First-principles data

When TiAuGa (space group F4̄3m) (on the lattice of HfAuGa) is calculated with DD-r2SCANH, the computed lowest direct bandgap is 1.164 eV.
We ran B3PW91 on CaV₂O₅ (space group Pmmn) and found that its computed lowest direct bandgap is 3.321 eV and its largest local magnetic moment (spin contribution) is 0.985 Bohr magnetons.
When ordered In₀.₅Ga₀.₅P (space group P3m1) (-0.75% uniaxial strain along [1-100]) is calculated with HSE, the computed lowest direct bandgap is 1.477 eV. In the lab, unstrained In0.5Ga0.5P (alloy, F-43m) shows a band gap of 1.92 eV (298 K, totally disordered alloy, near 1:1 Ga:In).
When LiCuGa₂Se₂S₂ (space group C2) (+1.2% biaxial strain in the (010) plane) is calculated with HSE, the computed lowest direct bandgap is 2.493 eV, the elastic strain energy is 1.251 meV/atom and the average in-plane stress (σxx + σyy)/2 (tensile > 0) is 0.783 GPa.